Computed values

GW (G₀W₀@PBEsol) predicts that Cs2InCl5 (I4mm) has a calculated width of the largest electronic gap close to E_F of 6.070 eV and a calculated energy separation between the highest filled and lowest empty states of 6.070 eV.